First-principles data

According to r2SCAN meta-GGA, Sr4V2O4(Se2O5)(SeO3)4 [Fdd2] has an electron density-of-states effective mass of 30 m₀, an effective density of states at the conduction band edge at 300 K of 4.1e+21 cm^-3, a splitting between the lowest and second-lowest conduction bands of 0.00 eV, a hole effective mass m_h* of 7.4 m₀, a hole density-of-states effective mass of 4.7 m₀ and an effective density of states in the valence band at 300 K of 2.5e+20 cm^-3. At the r2SCAN meta-GGA level, MgCd3(SeO3)4 [P-1] shows an electron density-of-states effective mass of 3.0 m₀, an effective density of states at the conduction band edge at 300 K of 1.3e+20 cm^-3, a splitting between the lowest and second-lowest conduction bands of 0.20 eV, a hole effective mass m_h* of 5.5 m₀, a hole density-of-states effective mass of 5.9 m₀ and an effective density of states in the valence band at 300 K of 3.6e+20 cm^-3. At the r2SCAN meta-GGA level, SrSmAlO4 (strontium samarium aluminum oxide) [I4mm] shows an electron density-of-states effective mass of 0.56 m₀, an effective density of states at the conduction band edge at 300 K of 1.1e+19 cm^-3, a splitting between the lowest and second-lowest conduction bands of 1.60 eV, a hole effective mass m_h* of 1.4 m₀, a hole density-of-states effective mass of 3.5 m₀ and an effective density of states in the valence band at 300 K of 1.6e+20 cm^-3. At the r2SCAN meta-GGA level, LiTaO3 [R3m] shows an electron density-of-states effective mass of 2.9 m₀, an effective density of states at the conduction band edge at 300 K of 1.2e+20 cm^-3, a splitting between the lowest and second-lowest conduction bands of 0.00 eV, a hole effective mass m_h* of 1.9 m₀, a hole density-of-states effective mass of 1.8 m₀ and an effective density of states in the valence band at 300 K of 6.3e+19 cm^-3. According to r2SCAN+rVV10, Sb2Te2O7 [C2/m] has an electron density-of-states effective mass of 2.3 m₀, an effective density of states at the conduction band edge at 300 K of 9e+19 cm^-3, a splitting between the lowest and second-lowest conduction bands of 0.01 eV, a hole effective mass m_h* of 1.5 m₀, a hole density-of-states effective mass of 3.5 m₀ and an effective density of states in the valence band at 300 K of 1.7e+20 cm^-3. According to r2SCAN+rVV10, C4H4O5N [P-1] has an electron density-of-states effective mass of 9.7 m₀, an effective density of states at the conduction band edge at 300 K of 7.6e+20 cm^-3, a splitting between the lowest and second-lowest conduction bands of 0.73 eV, a hole effective mass m_h* of 8.4 m₀, a hole density-of-states effective mass of 13 m₀ and an effective density of states in the valence band at 300 K of 1.1e+21 cm^-3. According to r2SCAN meta-GGA, Na4ThMo4O16 [I41/a] has an electron density-of-states effective mass of 3.6 m₀, an effective density of states at the conduction band edge at 300 K of 1.7e+20 cm^-3, a splitting between the lowest and second-lowest conduction bands of 0.05 eV, a hole effective mass m_h* of 11 m₀, a hole density-of-states effective mass of 14 m₀ and an effective density of states in the valence band at 300 K of 1.3e+21 cm^-3. According to r2SCAN+rVV10, AlTa4Te6Se2 [Imm2] has an electron density-of-states effective mass of 1.1 m₀, an effective density of states at the conduction band edge at 300 K of 2.8e+19 cm^-3, a ΔE to next CB (same spin) of 0.25 eV, a spin splitting between the conduction band edges of 0.02 eV, a hole effective mass m_h* of 3.5 m₀ and a hole density-of-states effective mass of 3.3 m₀. At the r2SCAN+U+rVV10 level, BaFe2Cl8 (barium iron chloride) [C2/c] shows an electron density-of-states effective mass of 22 m₀, an effective density of states at the conduction band edge at 300 K of 2.6e+21 cm^-3, a ΔE to next CB (same spin) of 0.00 eV, a hole effective mass m_h* of 5.5 m₀, an in-plane hole effective mass of 7.0 m₀ and a hole density-of-states effective mass of 9.3 m₀. According to r2SCAN meta-GGA, La(BH4)3 [Fm-3c] has an electron density-of-states effective mass of 40 m₀, an effective density of states at the conduction band edge at 300 K of 6.3e+21 cm^-3, a splitting between the lowest and second-lowest conduction bands of 0.00 eV, a hole effective mass m_h* of 1.3 m₀, a hole density-of-states effective mass of 3.6 m₀ and an effective density of states in the valence band at 300 K of 1.7e+20 cm^-3. At the r2SCAN meta-GGA level, Tl3Ba2PaO6 (thallium barium protactinium oxide) [C2/m] shows an electron density-of-states effective mass of 0.77 m₀, an effective density of states at the conduction band edge at 300 K of 1.7e+19 cm^-3, a splitting between the lowest and second-lowest conduction bands of 0.85 eV, a hole effective mass m_h* of 1.3 m₀, a hole density-of-states effective mass of 2.6 m₀ and an effective density of states in the valence band at 300 K of 1e+20 cm^-3. At the r2SCAN+rVV10 level, C4H16Ga2MnN4S4 [C2/c] shows an electron density-of-states effective mass of 5.3 m₀, an effective density of states at the conduction band edge at 300 K of 3.1e+20 cm^-3, a ΔE to next CB (same spin) of 0.00 eV, a hole density-of-states effective mass of 19 m₀, an effective density of states in the valence band at 300 K of 2.1e+21 cm^-3 and a ΔE to next VB (same spin) of 0.00 eV.